Simulation summary

We ran r2SCAN on Li2MgGeO4 (Pmn21) and found that its mean Bader charge (Li) is 0.89 e, its mean Bader charge (Mg) is 1.74 e, its mean Bader charge (Ge) is 2.42 e and its mean Bader charge (O) is -1.49 e.